Calculated properties

Compound, Case, Method, Remark, Result
a regular Si-Si bond near the interface of SiO2 on Si(001) (model 3), "1.6 Å into the Si from interface 1, at a site bonded to 1 O + 3 Si", TASK, one site in one model; one charge is only metastable; the same calculation in HSE06 missed its lab check, +2/+1 trap level above the silicon valence band edge -0.56 eV; +2/0 trap level above the silicon valence band edge -1.08 eV; +1/0 trap level above the silicon valence band edge -1.60 eV
oxygen vacancy near the HfO2/Si(001) interface, "0.3 Å into the amorphous HfO2 from interface 1, the upper (001) face of Si against HfO2, at a site bonded to 1 Hf + 2 Si", r²SCAN, one site in one model; one charge is only metastable; the defect moves or rebonds away from this site; a nearby site is lower; a lower structure may be missing; the same calculation in HSE06 missed its lab check, +2/0 trap level above the silicon valence band edge -0.31 eV
nitrogen vacancy near the Si3N4/Si(001) interface, "1.6 Å into the amorphous Si3N4 from interface 2, at a site bonded to 3 Si", TASK, one site in one model; one charge is only metastable; the glass itself may hold the carrier; the same calculation in HSE06 missed its lab check, +1/0 trap level above the silicon valence band edge 1.82 eV; +1/-1 trap level above the silicon valence band edge 1.86 eV; 0/-1 trap level above the silicon valence band edge 1.90 eV
interstitial H near the interfaces of HfO2 on an interfacial SiO2 layer on Si(110), "1.7 Å into the amorphous SiO2 from interface 4, the lower (110) face of Si against SiO2, bonded to 1 O at charge +1, bonded to 2 Hf at charge -1", HISS, one site in one model; its depth differs with its charge; the same calculation in HSE06 missed its lab check, +1/-1 trap level above the silicon valence band edge 1.12 eV